formula, system, theory, remark, ⟨d⟩ of the stretching bonds [Å], "k∥ (Cartesian, interatomic, along the bond) [eV/Å²]"
hydroxylated (101) face of α-cristobalite SiO2 with 4.9 OH nm⁻² present as single silanols, "band of the C-C stretch of CH bonded to two C and Hf (mixed with the bend of CH bonded to two C and Hf; the higher in wavenumber of 2 such; 4 modes per cell) at the reacting site after the step O-Hf(C5H5)2Cl* + H2O → O-Hf(C5H5)2(OH)* + HCl (earlier: HfCp2Cl2 binds at O-H and loses Cl as HCl), cell area 1.6 nm²", r2SCAN+rVV10, the product may have lower forms, 1.415, 29.2
clean (110) surface of molybdenum, "band of the C-H stretch of CH bonded to two C and Co (the higher in wavenumber of 2 such; 3 modes per cell) at the reacting site after the step CoCp(CO)2 → Co(C5H5)(CO)* + CO*, cell area 1.1 nm²", r2SCAN+rVV10, the product may have lower forms, 1.081, 34.1
amorphous InGaZnO4 with 6.9 OH per nm², "band of the antisymmetric C-H stretch of CH3 bonded to Si (the lower in wavenumber of 2 such; one mode per cell) at the reacting site after the step O-H* + O-SiMe2(NMe2)* → (O)2SiMe2* + HNMe2 (earlier: SiMe2(NMe2)2 binds at O-H and loses NMe2 as HNMe2), 1.2 nm² cell", r2SCAN+rVV10, "one small patch, and a learned potential made the glass; the product may have lower forms", 1.098, 29.2
"GaN(10-10), with one NH2 on each top Ga and one H on each top N", "band of the Ga-N stretch of NH2 bonded to Ga (4 modes per cell) at the reacting site before the step N-H* + HfCl4 → N-HfCl3* + HCl, 1.0 nm² cell", r2SCAN+rVV10, -, 1.892, 13.5